Computed values

crystal, symmetry, system, method, remark, result, experimental value
tetragonal CaTiO₃, -, -, MACE-MPA-0 (machine-learned potential), -, formation energy from the elements -3.3 eV per atom, CaTiO3 (Pnma): formation enthalpy = -1660.6 kJ/mol (298 K)
L12 VIr₃, -, "Ti_V center, substituted fraction x = 1/8", r²SCAN, -, "a 3.815 angstrom; ⟨d_NN⟩ (dopant site, 12-fold coordination) 2.721 angstrom; change in cell volume per atom 0.407 %", -
cubic Sr₂PdAg, "Fm3̄m, no. 225", -, rev-vdW-DF2, doubtful: it includes the strain energy of another functional's geometry, formation energy from the elements -0.4 eV per atom, -
orthorhombic AuAg₁₄Zn, "Amm2, no. 38", "neutral Zn_Ag center (site 1 of 7), cell size N_atoms = 32", vdW-DF2, -, average DOS within approximately ±0.4 eV of the Fermi level 0.257 states/eV per atom, -